{"formula": "Si(100)-(2×1), with one F on each dimer atom", "case": "etch step F2(g) → F (on a further Si) + F (on its neighbour Si and a further Si), with the surface's Si-Si parted (the first reaction of F2 near the Ge-Si back bond of (*Si)2GeF2; once the site has reacted with 1 F2; Ge in place of the reacting Si atom), 1.18 nm² cell", "xc": "HSE06-D3(BJ)//r²SCAN+rVV10", "remark": "not checked against measurements", "adsorption energy before reaction (negative if bound) [eV]": -0.02, "reaction energy (from the separated reactants to the product) [eV]": -5.35}
{"formula": "amorphous SiO2 surface with an OH density of 4.1 nm⁻²", "case": "etch step (*O)3Si(OH) + HCl(g) → (*O)2SiCl(OH) + *OH (HCl breaking the Si-O back bond), Si site, starting Si-O bonds (Å): 1.60, 1.63, 1.64, 1.64, cell 1.45 nm²", "xc": "rev-vdW-DF2//r²SCAN+rVV10", "remark": "not checked against measurements; one patch of a glass that a learned potential made; one site of one small amorphous model; the surface is metastable, as it has a lower form", "adsorption energy before reaction (negative if bound) [eV]": -0.33, "reaction energy (from the separated reactants to the product) [eV]": -0.42, "reaction energy (from the separated reactants to the product, at the best site found) [eV]": -1.01}